Calculated properties

InSe (C2/m) (-1.5% biaxial strain in the (100) plane) was studied in r2SCANh (remark: doubtful: the step to a band edge, which was taken from another method's bands, may not hold here), where its theoretical band gap E<sub>g</sub> equals 2.10 eV. Experiment gives unstrained InSe (phase not stated) a band gap of 1.26 eV (bulk).